Calculated properties

Crystal & System & Theory & Remark & Activation energy for molecular desorption from the Arrhenius equation at 400 °C [eV] & lg(k_des/s⁻¹), molecular desorption, T = 250 °C & lg(k_des/s⁻¹), molecular desorption, T = 400 °C & lg(k_des/s⁻¹), molecular desorption, T = 550 °C \\
\hline
amorphous SiO2 with 4.1 OH per nm² & MoO2Cl2 adsorbed on a full inhibitor layer of 2,2,6,6-tetramethyl-3,5-heptanedione (enol) (bound by Hthd + OH* → C11H19O2* + H2O; 1.4 per nm²), less one molecule per cell,, 1.45 nm² cell & transition-state theory on rev-vdW-DF2//r²SCAN+rVV10 & not checked against measurements; one patch of a glass that a learned potential made; the slab has a lower form; with estimated vibrations & 0.78 & 10.3 & 12.0 & 13.1 \\